- Fe3PtNi8 [Pmmm], +3% biaxial strain in the (100) plane: GGA-PBEsol (remark: doubtful) strain energy E_s 15.35 meV per atom
- monoclinic Ta₅NbN₃ [Cm, no. 8], +2% biaxial strain in the (001) plane, other dimensions held: GGA-PBE D(E) averaged from about 0.2 eV below to about 0.2 eV above E_F 0.364 states/eV per atom, strain energy E_s 20.41 meV per atom, mean in-plane stress σ_∥ (positive = tensile) 11.58 GPa
- orthorhombic SnSi₃CGe₃ [Pmm2, no. 25], -3.6% biaxial strain in the (001) plane: r2SCAN meta-GGA D(E) averaged from about 0.2 eV below to about 0.2 eV above E_F 0.125 states/eV per atom, mean in-plane stress σ_∥ (positive = tensile) -6.600 GPa
- trigonal TiNb₂MoN₄ [P3̄m1, no. 164], -1% biaxial strain in the (0001) plane: AM05 D(E) averaged from about 0.2 eV below to about 0.2 eV above E_F 0.381 states/eV per atom
- Pd3Ru2PtSi3 [Amm2], +2% biaxial strain in the (001) plane, other dimensions held: GGA-PBE D(E) averaged from about 0.2 eV below to about 0.2 eV above E_F 0.593 states/eV per atom, strain energy E_s 13.97 meV per atom, mean in-plane stress σ_∥ (positive = tensile) 7.369 GPa
- tetragonal Hf₂SiN₄ [I4̄2d, no. 122], on the lattice of Ge2SiN4: HSE06@PBE calculated E_g 2.5 eV
- half-Heusler NiMnSb [F4̄3m, no. 216], at 15 GPa: GGA-PBE net magnetization 1.3 μB/atom [lab value: NiMnSb (C1_b half-Heusler, F-43m) at ambient pressure: saturation moment per atom = 1.33 μB]
- rhombohedral Ag₄Se₃ [R3̄m, no. 166]: r2SCAN meta-GGA D(E) averaged from about 0.2 eV below to about 0.2 eV above E_F 0.614 states/eV per atom